Computed values

According to r2SCAN meta-GGA, tetragonal Sc15C19 in P4/mnc has a mean Bader basin volume (Sc) of 9.8 Å³ and a mean Bader basin volume (C) of 14.1 Å³.
At the r2SCAN meta-GGA level, tetragonal YCu2GaSi in I4mm shows a mean Bader basin volume (Y) of 15.4 Å³, a mean Bader basin volume (Cu) of 14.9 Å³, a mean Bader basin volume (Ga) of 17.7 Å³ and a mean Bader basin volume (Si) of 18.1 Å³.
At the r2SCAN meta-GGA level, cubic HfFe4Ir in F-43m shows a mean Bader basin volume (Hf) of 12.6 Å³, a mean Bader basin volume (Fe) of 11.8 Å³ and a mean Bader basin volume (Ir) of 20.9 Å³.
According to r2SCAN+U, LiMnVO4 in Cmcm has a mean Bader basin volume (Li) of 3.2 Å³, a mean Bader basin volume (Mn) of 9.6 Å³, a mean Bader basin volume (V) of 7.5 Å³ and a mean Bader basin volume (O) of 14.7 Å³.
At the r2SCAN meta-GGA level, monoclinic Ag2SnF7 in C2/c shows a mean Bader basin volume (Ag) of 17.1 Å³, a mean Bader basin volume (Sn) of 9.4 Å³ and a mean Bader basin volume (F) of 13.0 Å³.
According to r2SCAN meta-GGA, tetragonal Sc3TiRu4 in P4/mmm has a mean Bader basin volume (Sc) of 9.9 Å³, a mean Bader basin volume (Ti) of 9.5 Å³ and a mean Bader basin volume (Ru) of 21.7 Å³.
At the r2SCAN+rVV10 level, hexagonal Sr2AgAuAs2 in P-6m2 shows a mean Bader basin volume (Sr) of 18.8 Å³, a mean Bader basin volume (Ag) of 23.8 Å³, a mean Bader basin volume (Au) of 27.4 Å³ and a mean Bader basin volume (As) of 28.8 Å³.
At the r2SCAN meta-GGA level, tetragonal Hf2PdPt9 in P4/mmm shows a mean Bader basin volume (Hf) of 11.2 Å³, a mean Bader basin volume (Pd) of 14.2 Å³ and a mean Bader basin volume (Pt) of 17.0 Å³.
According to r2SCAN meta-GGA, cubic Ba2PdCmO6 in Fm-3m has a mean Bader basin volume (Ba) of 22.5 Å³, a mean Bader basin volume (Pd) of 10.8 Å³, a mean Bader basin volume (Cm) of 14.4 Å³ and a mean Bader basin volume (O) of 12.8 Å³.
According to r2SCAN meta-GGA, monoclinic Ba2CuZn2 in C2/m has a mean Bader basin volume (Ba) of 31.8 Å³, a mean Bader basin volume (Cu) of 25.3 Å³ and a mean Bader basin volume (Zn) of 30.6 Å³.
According to r2SCAN meta-GGA, monoclinic Eu(OH)2Cl in P2_1/m has a mean Bader basin volume (Eu) of 15.1 Å³, a mean Bader basin volume (O) of 13.1 Å³, a mean Bader basin volume (H) of 2.4 Å³ and a mean Bader basin volume (Cl) of 27.1 Å³.
According to r2SCAN meta-GGA, tetragonal Y2Ni3IrAs4 in P-4m2 has a mean Bader basin volume (Y) of 15.0 Å³, a mean Bader basin volume (Ni) of 13.1 Å³, a mean Bader basin volume (Ir) of 20.8 Å³ and a mean Bader basin volume (As) of 18.4 Å³.
At the r2SCAN meta-GGA level, LaCu4Al2 in I4/mmm shows a mean Bader basin volume (La) of 19.7 Å³, a mean Bader basin volume (Cu) of 16.5 Å³ and a mean Bader basin volume (Al) of 12.1 Å³.
At the r2SCAN meta-GGA level, tetragonal Cu3NbO4 in I-42m shows a mean Bader basin volume (Cu) of 12.5 Å³, a mean Bader basin volume (Nb) of 11.5 Å³ and a mean Bader basin volume (O) of 12.5 Å³.
At the r2SCAN+U level, orthorhombic CeZr2F11 in Ibam shows a mean Bader basin volume (Ce) of 17.1 Å³, a mean Bader basin volume (Zr) of 9.7 Å³ and a mean Bader basin volume (F) of 15.1 Å³.
According to r2SCAN meta-GGA, tetragonal SrCdGa3 in I-4m2 has a mean Bader basin volume (Sr) of 19.8 Å³, a mean Bader basin volume (Cd) of 23.2 Å³ and a mean Bader basin volume (Ga) of 22.5 Å³.
At the r2SCAN+rVV10 level, trigonal K2PdAs2Se6 in P-3 shows a mean Bader basin volume (K) of 21.5 Å³, a mean Bader basin volume (Pd) of 15.6 Å³, a mean Bader basin volume (As) of 20.8 Å³ and a mean Bader basin volume (Se) of 32.2 Å³.
According to r2SCAN+U, monoclinic CoP2O7 in P2_1/c has a mean Bader basin volume (Co) of 6.6 Å³, a mean Bader basin volume (P) of 2.8 Å³ and a mean Bader basin volume (O) of 14.3 Å³.
At the r2SCAN+rVV10 level, monoclinic Cs3PmHo2S6 in C2/m shows a mean Bader basin volume (Cs) of 35.1 Å³, a mean Bader basin volume (Pm) of 18.5 Å³, a mean Bader basin volume (Ho) of 15.5 Å³ and a mean Bader basin volume (S) of 32.1 Å³.
At the r2SCAN meta-GGA level, CuCdVO4 in Cmcm shows a mean Bader basin volume (Cu) of 12.8 Å³, a mean Bader basin volume (Cd) of 13.8 Å³, a mean Bader basin volume (V) of 7.5 Å³ and a mean Bader basin volume (O) of 13.3 Å³.
At the r2SCAN meta-GGA level, MnTa2Te4 in C2/m shows a mean Bader basin volume (Mn) of 13.8 Å³, a mean Bader basin volume (Ta) of 16.4 Å³ and a mean Bader basin volume (Te) of 31.8 Å³.
According to r2SCAN meta-GGA, tetragonal Rh2IrAl in I4/mmm has a mean Bader basin volume (Rh) of 15.7 Å³, a mean Bader basin volume (Ir) of 18.6 Å³ and a mean Bader basin volume (Al) of 5.1 Å³.
According to r2SCAN meta-GGA, monoclinic Hf4NiCuP2 in Pm has a mean Bader basin volume (Hf) of 14.4 Å³, a mean Bader basin volume (Ni) of 16.8 Å³, a mean Bader basin volume (Cu) of 16.9 Å³ and a mean Bader basin volume (P) of 19.4 Å³.
At the r2SCAN meta-GGA level, orthorhombic CaLu2O4 in Pnma shows a mean Bader basin volume (Ca) of 11.9 Å³, a mean Bader basin volume (Lu) of 11.7 Å³ and a mean Bader basin volume (O) of 14.2 Å³.